DFT results

RbLiO (Pnma, #62) / PBEsol / formation energy from the elements: -1.44 eV per atom
stishovite (silicon dioxide), N substitutional on O, -3.6% (001) epitaxial strain, dopant fraction 1/16 / PBE+rVV10L / total spin moment per cell: 1 μ_B / maximum local spin moment: 0.535 μ_B
Mn2NiSi (I-4m2), (100) surface, 5.4 Å film / MACE-MPA-0 (machine-learned potential) / surface energy γ: 2.13 J m-2
HfTiCo3GeSi3 (Pm, #6) / PBE / calculated band-gap energy: 0.00 eV
CdGeNAs (P3m1, #156), neutral Ge monovacancy, pure-element reservoirs, 36-atom supercell / PET-OMat-S (machine-learned potential) / defect formation enthalpy ΔH_f: 3.76 eV
(010) ZrSn2 surface (Fddd, #70), 9.7 Å thick / PBE / DOS near E_F (about ±0.2 eV): 0.609 states/eV per atom
Sr3As4 (Fdd2, #43) / PBE+D3 (remark: doubtful: it includes the strain energy of another functional's geometry) / formation energy from the elements: -1.00 eV per atom
CdZn4Se5 (Cm), neutral Cd-on-Zn antisite (site 2 of 4), 30-atom cell, from the pure elements / PBEsol+D3(BJ) (remark: doubtful: it includes the strain energy of another functional's geometry) / defect formation enthalpy ΔH_f: 0.16 eV
zinc-blende aluminium phosphide (F-43m, #216) / PBE / V/N: 20.9 Å³ per atom
(010) Ga3Al2P4As surface (Cm, #8), 5.8 Å thick / r2SCAN (remark: doubtful: it includes the strain energy of another functional's geometry) / surface energy γ: 0.97 J m-2
GaAlB2N4 (Cm, #8), In substitutional on Ga, substitution level 1/4 / PBEsol / lattice parameter a: 10.62 Å / unit-cell edge length b: 2.843 Å / lattice parameter c: 5.071 Å / average distance from the dopant site to its 4 nearest neighbors: 2.014 Å / ΔV/V (per-atom volumes): 2.579 %
tetratantalum hafnium pentacarbide (HfTa4C5) (Immm, #71), neutral interstitial C, pure-element reservoirs, 30-atom supercell / r2SCAN (remark: doubtful: it includes the strain energy of another functional's geometry) / defect formation enthalpy ΔH_f: 4.94 eV
(10-11) NiFe surface (R-3m, #166), 4.3 Å thick / PBEsol / net spin moment: 1.70 μ_B/atom
sinoite (disilicon dinitride oxide), (010)-oriented surface, 11.0 Å thick / PBEsol / EA: 3.48 eV
Na6MgO4 (P6_3mc, #186), Cl substitutional on O (6-fold site), substitution level 1/16 / HSE06 / calculated maximum bandgap in the neighbourhood of the Fermi energy: 2.796 eV / calculated HOMO-LUMO energy gap ΔE_HL: 0.000 eV
CdZnCl4 (C2/m, #12), 2D form, 1 ML / optB88-vdW / ionization potential: 8.06 eV